* Lu4S2TeSeH4 (C2/m): DFT (r2SCAN) mean bond length between the Lu site and its 3 nearest neighbours 2.156 Å
* LaLu2F3At6 (Cm): r²SCAN+D3(BJ) mean bond length between the Lu site and its 3 nearest neighbours 2.333 Å